iron monoboride (#63) by rev-vdW-DF2 (remark: doubtful: it includes the strain energy of another functional's geometry) -> formation energy -0.4 eV/atom; vs measured: FeB (Pnma): formation enthalpy -71.13 kJ/mol, or -0.3686 eV/atom (298 K)
Y2CF (R-3m) by PBEsol -> density of states within about 0.4 eV of the Fermi level 0.372 states/eV per atom
zirconium(I) chloride, free-standing 2D crystal, 2L, parallel, top-layer Cl over bottom-layer Zr by LDA -> binding energy of the two layers 0.204 J/m²
cadmium(II) chloride, free-standing 2D crystal by HSE06@PBE -> electron affinity 3.6 eV